Simulation summary

r2SCAN+rVV10 gives a (110)-oriented surface of ordered GaSb$_{0.75}$As$_{0.25}$ [#121] (top layer Ga, then 2 Sb and, on the other side, top layer Ga$_{2}$SbAs, then Ga) an average surface energy of 0.71 J/m2 and a directionally averaged mean tensile surface stress f of 0.5 N/m.
r2SCAN+rVV10 gives Ba$_{2}$AgZn [#160] an exfoliation energy normalised by in-plane area of 32.1 meV Å⁻², a per-atom exfoliation energy of 152 meV atom⁻¹, a monolayer density of states at the Fermi level of 0.97 per eV per atom, a monolayer WF of 2.71 eV and a vertical distance between the top and bottom atoms of a layer of 4.18 angstrom.